Computed values

Crystal & Symmetry & System & Method & Remark & Isotropic hyperfine coupling constant a$_{iso}$ of ⁹⁹Tc [MHz] & Technetium-99 anisotropic hyperfine coupling b (A∥ = a + 2b) [MHz] \\
\hline
corundum (aluminum oxide) & - & $\mathrm{Tc_{Al}}$, charge 0, spin 1, about C1 symmetry, nucleus: Tc with 6 O at 2.00 to 2.06 Å, part of the defect and with the most spin & r2SCAN on HSE06 geometries & transition-metal guests' couplings missed their lab check; the orbital term is left out, and may be large & -364 & 67.9 \\
wurtzite AlN & P63mc & Tc on Al's site, charge -1, spin 5/2, about C3v symmetry, nucleus: Tc with 4 N at 2.14 to 2.15 Å, part of the defect and with the most spin & PBEsol on HSE06 geometries & transition-metal guests' couplings missed their lab check; the orbital term is left out, and may be large & -153 & -0.03 \\